An O atom (bonded to 2 In and 1 Zn; 3.95 Å from the defect) at an O vacancy holding two H (charge +2; as one H on metal and a hydroxyl; the missing O was bonded to 2 Ga and 1 Zn; nearest metals Ga at 1.7 Å, Ga at 1.9 Å, In at 4.0 Å, Ga at 4.0 Å and Zn at 4.2 Å) in InGaZnO₄ (amorphous, low density, 5.24 g/cm³) was studied in LAK on r2SCAN geometries (remark: such values missed their lab check; a learned potential made the glass), where its nuclear quadrupole coupling constant C_Q of ¹⁷O equals 4.84 MHz.